Simulation summary

compound	space group	method	remark	result	observed
A-type yttrium oxide	-	DD-r2SCANH	-	theoretical electronic band gap 6.8 eV	Y2O3 (Ia-3): band gap = 5.6 eV (approximate)
K2MnH5 (potassium manganese hydride)	P4/mmm	DFT (r2SCAN)	not the ground state; doubtful: it relaxed to a cell whose proportions differ from the given one's by over 8%	net magnetization 0.0 μB/atom	-